| Compound | Space group | System | Theory | Remark | Result |
|---|---|---|---|---|---|
| Ni(CH₂CHCH)(ads) on the mixed Ni–Si termination of NiSi(010) (unit cell edges b < a < c) | - | - | optB88-vdW//rev-vdW-DF2 | the same calculation in rev-vdW-DF2 missed its lab check | formation energy (against Ni(s), CH4(g) and H2(g)) 1.89 eV |
| the reaction CH2C* → CHC* + H* on Ir(100) | - | - | harmonic transition-state theory on RPBE//rev-vdW-DF2 | - | log10 of the forward rate constant in s⁻¹ (200 °C) 8.7; log10 of the forward rate constant in s⁻¹ (300 °C) 9.4; log10 of the forward rate constant in s⁻¹ (400 °C) 10.0; log10 of the backward rate constant in s⁻¹ (300 °C, per site at unit coverages) 6.4 |
| GaP | - | Cd-H pair (Cd(Ga)–Hᵢ), charge -1, spin 1/2, about C3v symmetry | DD-PBE0 on HSE06 geometries | this charge is never the stable one | net spin on all the Cd atoms 0.16 electrons; net spin on all the Ga atoms 0.28 electrons; net spin on all the H atoms 0.17 electrons; net spin on all the P atoms 0.40 electrons |
| amorphous In-Ga-Zn-O (In:Ga:Zn = 2:1:2) | - | O atom (of a hydroxyl; neighbours Ga at 2.10 Å (which has 5 O), Zn at 2.14 Å (5 O), In at 2.19 Å (6 O); H at 0.971 Å; 0.97 Å from the defect) at interstitial H (charge -1; as a hydroxyl; nearest metals Ga at 2.3 Å, Ga at 2.5 Å, Ga at 2.6 Å, Zn at 2.6 Å and In at 2.6 Å) | r2SCAN ΔSCF | a learned potential made the glass; metals trap two of the electrons, and in HSE06 such forms are almost never as stable as charge +1; includes a lasting rearrangement of the glass; without the cell's charged background, about 0.2 eV higher per unit of positive charge | core-level O 1s binding-energy shift (relative to its element's mean in the defect-free film) 1.32 eV |
| alpha-BW | I4₁/amd | (110) top surface, current along [1-10], single crystal with fully diffuse surfaces | r2SCAN + a Boltzmann size-effect model | not checked against measurements; its bulk resistivity comes from a calculation that missed its lab check | thin-film resistivity at 295 K (5 nm thick) 19.8 μΩ cm; thin-film resistivity at 295 K (10 nm thick) 16.5 μΩ cm; thin-film resistivity at 295 K (20 nm thick) 14.8 μΩ cm |
| HfF₄(100) plus one HfF₄ unit | - | reaction HfI3* + F* + SiI4(g) → HfI4* + SiFI3(g) at the added Hf atom (originally bonded to 6 F), 1.52 nm² cell | rev-vdW-DF2//r2SCAN+rVV10 | not checked against measurements | reaction energy of the ligand's uptake 0.16 eV |
| HfO₂ | Pca2₁ | Al-H pair (Al(Hf)–Hᵢ), charge +1, spin 1/2, about C1 symmetry, nucleus: Hf with 7 O at 2.08 to 2.28 Å, 3.46 Å from the atom with the most spin | DD-PBE0 on HSE06 geometries | a lower, rearranged state exists; the electron may be partly the host's own | net spin on the atom (in its Voronoi cell) -0.003 electrons |
| antiparallel bilayer of H-WTe2 in AbA BaB stacking | - | sites lettered from the bottom, anions in capitals | r2SCAN+rVV10 | not checked against measurements | valence band maximum relative to the vacuum above (at K) -4.836 eV; share of the valence band maximum on layer 1 from the bottom 50 %; share of the valence band maximum on layer 2 from the bottom 50 %; conduction band minimum relative to the vacuum above (at K) -3.710 eV; share of the conduction band minimum on layer 1 from the bottom 50 %; share of the conduction band minimum on layer 2 from the bottom 50 % |
| hmds⁻ + SiF₃ channel of dissociative electron attachment to gaseous SiF₃(hmds) | - | hmds: bis(trimethylsilyl)amido | r2SCAN-D4//ωB97X-D3(BJ) | not checked against measurements | thermochemical threshold energy at 0 K 2.58 eV |
| gas-phase dissociation SeMe(NEt2) → SeMe + NEt2 | - | - | ωB97M-V//ωB97X-D3(BJ) | not checked against measurements | bond dissociation energy at 0 K 1.95 eV |
| transition state for the gas-phase protolysis reaction WCl₆ + HBr → WBrCl₅ + HCl | - | singlet path | ωB97X-D3(BJ) | - | H-Cl distance (forming bond) 1.69 Å; H-Cl Mayer bond order (forming bond) 0.30 |
| a single Pd adatom at an A step (with a square microfacet) of Re(0001) | - | - | r2SCAN+rVV10 | this method missed its lab check on barriers | hopping barrier on the upper terrace 0.359 eV; hopping barrier along the step's foot 0.800 eV; barrier for descending the step by a hop, from its upper edge 0.539 eV; Ehrlich-Schwoebel barrier by a hop (descent saddle less terrace saddle) 0.177 eV; barrier for descending the step by exchange, from its upper edge 0.813 eV; Ehrlich-Schwoebel barrier by exchange (descent saddle less terrace saddle) 0.451 eV |